Simulation summary

1. WS2 in Pa-3: LDA (VWN) (remark: doubtful: it includes the strain energy of another functional's geometry) E − E_2H 652.3 meV atom⁻¹